MgPd₅Cu₄ (P4/mmm, tetragonal)
functional: r²SCAN
mean Mg Bader volume: 5.3 Å³
mean Pd Bader volume: 17.4 Å³
mean Cu Bader volume: 11.1 Å³

Ba3BiO (Pm-3m)
functional: r2SCAN+rVV10
mean Ba Bader volume: 29.0 Å³
mean Bi Bader volume: 55.7 Å³
mean O Bader volume: 15.8 Å³